First-principles data

formula, symmetry, system, functional, remark, calculated bandgap [eV], measured
CsSc3O5, P21/m, -, r2SCAN meta-GGA, -, 4.75, -
GaInMgF6, "Pnma, #62", -, HSE06 hybrid DFT, -, 5.09, -
NbZr4Si4, "Pnma, #62", -, r2SCAN meta-GGA, -, 0.00, -
BiTi6S13Cl, R3, -, HSE06+D3, -, 1.50, -
NaOH·H2O, "Pbca, #61", -, HSE06 hybrid DFT, -, 6.01, -
W4NaSi9P15, "P-3m1, #164", -, HSE06 hybrid DFT, -, 1.10, -
NiHgF6, "R-3, #148", -, r²SCAN+rVV10, -, 1.84, -
Au2BaCsSb2, "P-3m1, #164", -, r²SCAN+rVV10, -, 0.00, -
TaPtGa, F-43m, -, HSE06 hybrid DFT, -, 1.65, -
Zr2Cu3NaO6, "P6_3/mcm, #193", -, HSE06 hybrid DFT, -, 3.59, -
Re4Ag12O16Te3Se, "R3, #146", -, HSE06 hybrid DFT, -, 1.97, -
ordered SrTe0.5Se2.5, "Cmm2, #35", -, HSE06 hybrid DFT, -, 1.78, -
Sc2YSr2O6, "I4/mmm, #139", -, r2SCAN meta-GGA, -, 0.00, -
ZnIn2GeN4, I-42m, -, HSE06 hybrid DFT, -, 1.53, -
PbTlPt, "P4/nmm, #129", -, r²SCAN+rVV10, -, 0.00, -
Sn3PbCs8Te12, "P1, #1", -, HSE06+D3, -, 1.31, -
Ga11In12Si2P23, "P3m1, #156", start: r²SCAN, GW (G₀W₀@r²SCAN), -, 0.57, -
Sr2HfSiO6, Fm-3m, -, HSE06 hybrid DFT, -, 5.99, -
NiNb10Si5, "I422, #97", -, r2SCAN meta-GGA, -, 0.00, -
La3LiGeS7, "P6_3, #173", -, HSE06 hybrid DFT, -, 2.82, band gap = 3.02 eV (hexagonal)
RhPr3Te4, "I-42d, #122", -, HSE06 hybrid DFT, 4f levels left out, 0.75, -
TlBa2IrNb2O9, R-3m, -, HSE06 hybrid DFT, -, 2.37, -
Al26O40, "C2/m, #12", -, HSE06 hybrid DFT, -, 4.87, -
Ir2ScNa3Te6, "C2/m, #12", -, HSE06 hybrid DFT, -, 1.28, -